compound, symmetry, case, functional, ideal tensile strength along the c axis [GPa], critical tensile strain εc at peak stress [%]
CsCl-type SmCd, Pm-3m, along: 0 0 1, r2SCAN, 2.58, 11